r²SCAN predicts that an O atom (bonded to 3 Ga; 2.10 Å from the defect) at an O vacancy holding two H (charge +2; as one H on metal and a hydroxyl; the missing O was bonded to 3 Ga; nearest metals Ga at 1.8 Å, Ga at 1.9 Å, Ga at 2.3 Å, Ga at 3.0 Å and Ga at 3.7 Å) in amorphous Ga2O3 (remark: not checked against measurements; a learned potential made the glass; without the cell's charged background, about 0.2 eV higher per unit of positive charge; with the core hole its sign may differ) has an initial-state O 1s core-level binding energy shift relative to the O average in the defect-free film of 0.69 eV and a defect-induced initial-state shift in the O 1s binding energy of the same atom of 1.24 eV.
r²SCAN predicts that an O atom (bonded to 2 In and 2 Zn; 3.07 Å from the defect) at interstitial H (charge -1; as a hydroxyl; nearest metals In at 2.3 Å, Zn at 2.3 Å, Zn at 2.6 Å, In at 2.7 Å and In at 2.8 Å) in amorphous In-Ga-Zn-O (In:Ga:Zn = 3:1:1) (remark: not checked against measurements; a learned potential made the glass; it may ionize in a larger cell; metals trap two of the electrons, and in HSE06 such forms are almost never as stable as charge +1; without the cell's charged background, about 0.2 eV higher per unit of positive charge; with the core hole its sign may differ) has an initial-state O 1s core-level binding energy shift relative to the O average in the defect-free film of 0.24 eV and a defect-induced initial-state shift in the O 1s binding energy of the same atom of 0.44 eV.